hexagonal ordered Hf0.5Zr0.5CuGa (P-6m2, hexagonal) | r2SCAN meta-GGA | electron–phonon coupling constant times mean square phonon energy 53.7 meV² | logarithmic average phonon frequency ω_log in r2SCAN 15.6 meV
Ca2InTaO6 (P21/c) | r2SCANh | calculated Eg 5.5 eV